Calculated properties

otherwise H-covered Si(001)-2×1 with rebonded SB steps, reaction AsH3(g) → AsH2* + H* (dissociative adsorption) at two neighbouring rebonded atoms at a step's foot (bare Ge and bare Ge), 4.73 nm² cell by r2SCAN+rVV10 → product-state bond length of the newly formed As–Ge bond 2.45 Å, product-state bond length of the newly formed H–Ge bond 1.54 Å
(110) face of germanium capped with hydrogen atoms, reaction AsH3(g) + H* → AsH2* + H2(g) (exchange with a surface group; the two bonds swap partners) at a surface Ge atom, 1.36 nm² cell by r2SCAN+rVV10 → product-state bond length of the newly formed As–Ge bond 2.46 Å